low-density amorphous InGaZnO$_4$ (5.53 g/cm³), Ga atom (bonded to 4 O; 3.86 Å from the defect) at an O vacancy holding two H (charge +2; as one H on metal and a hydroxyl; the missing O was bonded to 2 In, 1 Ga and 1 Zn; nearest metals Ga at 1.7 Å, Zn at 2.0 Å, In at 2.6 Å, In at 2.9 Å and Ga at 3.1 Å) | r2SCAN (remark: such values missed their lab check; a learned potential made the glass) | quadrupole interaction constant C_Q of the ⁷¹Ga nucleus -7.1 MHz | asymmetry η$_Q$ of the quadrupole coupling tensor 0.62